We ran r²SCAN+rVV10 on a single Cu atom adsorbed on Ta(110) and found that its distance to the closest Ta atom at the transition state for the easiest surface hop is 2.51 angstrom, its elevation above the unadsorbed surface's outermost atom at the activated state of the easiest hop is 1.98 angstrom, its Bader charge at the transition state for the most favourable hop is -0.42 e and its magnitude of the adatom's Hirshfeld spin moment at the transition state of the lowest-barrier hop is 0.00 Bohr magnetons.